DFT results

polar Pca2₁ phase of HfO2 with 3.12 cat.% Mg and compensating vacancies on 1.56% of O sites, stress-free, one quasi-random Hf31MgO63 cell, single domain, axis 1 the long one and 3 along the polarization as counted from fluorite by DFT (PBEsol) (remark: not checked against measurements) => C11 374 GPa, C22 385 GPa, C33 385 GPa, C23 128 GPa, C13 115 GPa, C12 145 GPa
H at the Cu/TaN coincidence phase boundary, (111) plane of Cu against the N-terminated (0001) plane of WC-type TaN, most stable site, one solute atom per 0.66 nm², matched at 4:3 surface cells, rotated by 30°, TaN strained by -0.6% and -0.6% by r2SCAN meta-GGA (remark: an idealized interface, with no sites tried inside the TaN) => shortest H-Cu distance from the solute 1.76 Å, Bader charge on the H solute atom -0.27 e, atomic volume of the H solute (Voronoi) 6.1 Å³
initially bare AlN(10-10), after adsorbing 13.0 H per nm², reaction 1/2 H2(g) → H(surface), 0.93 nm² cell by rev-vdW-DF2//r²SCAN+rVV10 (remark: not checked against measurements) => average ΔE of reaction over the coverage range from zero to the present coverage -0.78 eV, mean differential reaction energy over the coverage step from 8.6 per nm² to this coverage -0.69 eV
reaction Rh(C2H4)(Cp)* → Rh(Cp)* + C2H4* on Rh(211) by harmonic transition-state theory on optB88-vdW//rev-vdW-DF2 (remark: the same calculation in rev-vdW-DF2 missed its lab check on barriers) => log10(kf/s⁻¹) at 200 °C 10.8, log10(kf/s⁻¹) at 300 °C 11.3, log10(kf/s⁻¹) at 400 °C 11.6, log10 of the site-normalized backward rate constant in s⁻¹ at unit coverages, 300 °C 4.3
gas-phase ion-pair formation e⁻ + GaEt2Cl → GaEtCl⁻ + C2H5⁺ + e⁻ by ωB97M-V//ωB97X-D3(BJ) (remark: not checked against measurements) => thermodynamic threshold (T = 0 K) 9.05 eV
gas-phase dissociative ionization e⁻ + SiMe3(NHMe) → SiMe3⁺ + NHMe + 2 e⁻ by PBE0-D3(BJ)//ωB97X-D3(BJ) (remark: not checked against measurements) => thermodynamic threshold (T = 0 K) 10.36 eV
hydrogen transfer to the surface (SiH4* → SiH3* + H*) on Si-terminated CoSi2(111) with an initial Si adatom density of 16.1 nm⁻², 1.12 nm² cell by r²SCAN+rVV10//rev-vdW-DF2 (remark: the same calculation in rev-vdW-DF2 missed its lab check on clean surfaces' barriers) => transition-state energy relative to the adsorbed reactant 0.54 eV, reverse Ea relative to isolated adsorbed products 1.68 eV, transition-state energy referenced to the vapor-phase reactant 0.34 eV
gas-phase reaction MgCpPh → MgCp + Ph by ωB97M(2)//PBE0-D3(BJ) (remark: not checked against measurements) => enthalpy of bond dissociation at 298 K 306.5 kJ/mol
H_i point defect near the interface of a-HfO2 on a-InGaZn4O7, 1.1 Å into the amorphous InGaZn4O7 from interface 1, bonded to 1 O at charge +1, bonded to 1 Hf + 1 Zn at charge -1 by HISS (remark: one site in one model; shallow levels aren't counted) => charge state stable throughout the band gap of amorphous InGaZn4O7 1 e
gas-phase DI channel e⁻ + IF3 → 2e⁻ + IF2⁺ + F by B2GP-PLYP-D3(BJ)//ωB97X-D3(BJ) (remark: not checked against measurements) => thermodynamic threshold (T = 0 K) 12.80 eV
OH-terminated amorphous SiO2 (4.1 OH nm⁻²), O atom (in a molecule with no bond to the surface; bonded to H and C; donating an H bond to O) of intact adsorbed acetylacetone (enol), coverage 0.69 per nm² by PBEsol ΔSCF on r²SCAN+rVV10 geometries (remark: its lab check passed, but had no case like this; one small patch, and a learned potential made the glass; the surface is metastable, as it has a lower form) => O 1s BE (vs. E_vac of the adsorbate-free surface, one-point calibration to experiment) 538.76 eV, ΔBE(O 1s) vs. the substrate peak 0.60 eV
bilayer of MoSSe (S-Mo-Se from the bottom) on MoSSe (Se-Mo-S from the bottom) sliding from AbA BcB to AbA CaC stacking, sites lettered from the bottom, anions in capitals by r²SCAN+rVV10 (remark: not checked against measurements) => shear-type domain boundary energy (Frenkel-Kontorova) 0.924 eV/nm, tensile domain-wall energy per unit length in the FK model 1.496 eV/nm, tensile domain wall thickness in the FK model 6.42 nm
monoclinic hafnium oxide, interstitial Au atom (Au_i), charge +2, spin 1/2, about Ci symmetry, nucleus: O with 3 Hf at 2.03 to 2.14 Å, 4.75 Å from the atom with the most spin, mean of 2 alike by HSE06 hybrid DFT (remark: this charge is never the stable one) => isotropic hyperfine interaction with the oxygen-17 nucleus -2.52 MHz, electron–nuclear dipolar coupling constant T for ¹⁷O (A∥ = A_iso + 2T) -1.18 MHz, eQV_zz/h at the ¹⁷O nucleus 0.72 MHz, electric field gradient asymmetry parameter 0.86, net spin within the atom's Voronoi cell 0.007 electrons, p-orbital spin population in the atom's PAW sphere 0.005 electrons
clean W(110), reaction Mo(NMe2)4 → Mo(NMe2)3* + NMe2* (Mo(NMe2)4 = tetrakis(dimethylamido)molybdenum), 1.13 nm² cell by r²SCAN+rVV10 (remark: other bonds change too) => dTS(Mo–N) of the bond cleaved in the reaction 2.82 Å, lower bound on the saddle-point imaginary frequency 53 cm-1
amorphous In-Zn-O with In:Zn = 1:3, In atom (bonded to 5 O; to 6 O without the defect; 2.75 Å from the defect) at interstitial H (charge -1; as H on metal; nearest metals Zn at 1.6 Å, Zn at 1.9 Å, In at 2.7 Å, Zn at 2.9 Å and Zn at 2.9 Å) by HSE06 on r²SCAN geometries (remark: such values missed their lab check, which had only other elements; a learned potential made the glass; usually not the lowest form at this charge; includes a lasting rearrangement of the glass; the sign means little, as η is near 1) => nuclear quadrupole interaction constant C_Q(¹¹⁵In) 330 MHz
zinc-blende GeSi (space group F-43m), Au on Ge's site, ordered model, charge -1 by r2SCAN meta-GGA (remark: rough, as its electronic state depends on the k-points; sensitive to a small gap between the defect's levels) => Au–Si stretching force constant for the 3 nearest Si neighbors 7.1 eV/Å², bond-stretching force constant k between Au and its 4th closest Si atom 6.5 eV/Å²